First-principles data

crystal; space group; functional; mean bond length at the Ta site for 15-fold coordination [Å]; mean bond length at the Zr site for 15-fold coordination [Å]
Zr5Ta3Co2Ni2; Cm; r²SCAN; 3.068; 3.087